Simulation summary

At the r2SCAN+rVV10 level, an isolated slab with 6 metal-atom layers built from bulk P21/c ZrO2 in the (-111) orientation (clean surfaces, 2 Gd substituting for Zr and 1 O vacancy per 44 Å² cell, dopants in the central layers) (remark: not checked against measurements) shows an average effective coordination number of Gd of 6.55, a mean Gd bond distance of 2.298 Å, an avg. Gd partial charge (Bader) of 2.12 e, a minimum Gd–Gd separation of 3.61 Å, a minimum distance r_min from Gd to the O vacancy site of 1.93 Å and a mean per-bond change in bond vector at large distances from the dopants of 0.07 Å.